Task: estimate the rSCAN result for Cs2YScTe4 (P-3m1) (remark: doubtful: it includes the strain energy of another functional's geometry).
Answer: formation energy -1.54 eV/atom

Task: estimate the DFT-r2SCAN result for AgAlZrSe4 (I-4).
Answer: formation energy -0.95 eV/atom

Task: estimate the DFT-PBEsol result for Sb2Ga2S5Se (C2).
Answer: formation energy -0.37 eV/atom

Q: What does SevenNet-l3i5 (machine-learned potential) give for ZrS5 (Cmcm) (remark: doubtful: it includes the strain energy of another functional's geometry)?
A: The formation energy is -0.58 eV/atom.